Simulation summary

1. an interstitial O2 molecule in amorphous InGaZnO4 of low density (5.53 g/cm³), at a site beside a void where it rests at charge 0 as a triplet O2 molecule, with O bonded to no metal, and O bonded to no metal, Fermi level at the conduction band minimum, against O2 gas: HSE (remark: a learned potential made the glass; not checked against measurements, and a related check on crystals missed; without dispersion; one site in one model; includes a lasting rearrangement of the glass) E<sub>form</sub>, charge state -1 0.02 eV, E<sub>form</sub>, charge state -2 0.01 eV